r²SCAN+rVV10 gives the etch step *RuCl2 + *Cl → RuCl3(g) (the Ru is an adatom, and takes Cl from the terrace) on Ru(0001) with a terrace Cl coverage of 6.0 nm⁻² (surface unit cell of 1.01 nm²) an interatomic Ru-Cl distance in the activated complex (bond made by the reaction) of 2.76 Å, a Ru-Cl separation at the saddle point (bond broken in the reaction) of 2.66 Å and a lower limit of the imaginary vibrational frequency at the transition state of 47 cm^-1.